Computed values

formula, symmetry, case, functional, result
AgLiGeO3, No. 19, -, r²SCAN+D3(BJ), formation energy -1.53 eV/atom
Hg2Zn2MgTe5, No. 44, -, LDA, volume 31.0 Å³/atom
Zn2AgAu2Ca, No. 164, -, WC, formation energy -0.41 eV/atom
ZrHfS2Te2, No. 164, +1.5% isotropic strain within the (0001) plane, rVV10, volume 27.4 Å³/atom